Task: estimate the hybrid DFT (HSE06) result for HfNi2Si2 (P4/nmm, tetragonal).
Answer: density of states within about 0.2 eV of the Fermi level 0.300 states/eV per atom

Q: What does hybrid DFT (HSE06) give for the (110) surface of Nb8Ir (I4/mmm) (13.7 Å film)?
A: The density of states within about 0.2 eV of the Fermi level is 0.716 states/eV per atom.

Q: What does r2SCAN+rVV10 give for the (100) face of NaNiO2 (Pmmn, orthorhombic) (film 7.0 angstroms in thickness)?
A: The density of states within about 0.2 eV of the Fermi level is 0.302 states/eV per atom, the spin polarisation near the Fermi level is -62.26 % and the largest spin moment on one atom is 1.516 μB.

Task: estimate the AM05 result for a slab cut parallel to the (001) plane of CoNi2 (roughly 10 angstroms thick).
Answer: density of states within about 0.2 eV of the Fermi level 1.496 states/eV per atom and largest spin moment on one atom 1.910 μB

Q: What does DFT (r2SCAN) give for the (100) surface of SrPtGa3 (I4mm) (8.7 Å film)?
A: The density of states within about 0.2 eV of the Fermi level is 0.437 states/eV per atom.

Q: What does HSEsol give for the (100) face of TaRu (Cmmm, orthorhombic) (film 12.2 angstroms in thickness)?
A: The density of states within about 0.2 eV of the Fermi level is 0.661 states/eV per atom.

Task: estimate the hybrid DFT (HSE06) result for the (110) surface of Ge3Se4 (C2/m) (7.1 Å film).
Answer: density of states within about 0.2 eV of the Fermi level 0.254 states/eV per atom

Q: What does DFT (PBEsol) give for a slab cut parallel to the (11-20) plane of Zr4GeC2As (around 8 angstroms thick, outermost zirconium swapped out for titanium)?
A: The density of states within about 0.2 eV of the Fermi level is 0.451 states/eV per atom, the spin polarisation near the Fermi level is 1.95 % and the largest spin moment on one atom is 0.191 μB.